{"formula": "uncovered (111) face of copper", "case": "surface Cu atom (bonded to 9 Cu, and to Si of the adsorbate; level with the adsorbate-free surface's top heavy atom; one of 3 alike) beside reacted SiCl2 (split into ClSi (on Cu) and Cl (on Cu)), adsorbed at an areal density of 1.14/nm²", "xc": "r2SCAN ΔSCF on r2SCAN+rVV10 geometries", "remark": "its lab check passed, but had no case like this; other products may be lower", "copper 2p3/2 electron binding energy below the Fermi level after calibration against a single experimental peak [eV]": 933.08, "Cu 2p3/2 chemical shift referenced to the substrate's own Cu 2p3/2 line [eV]": 0.27, "Cu 2p3/2 CLS in the initial-state approximation, relative to the substrate peak [eV]": 0.38, "final-state relaxation term in BE(Cu 2p3/2) − BE(substrate Cu 2p3/2) [eV]": -0.11}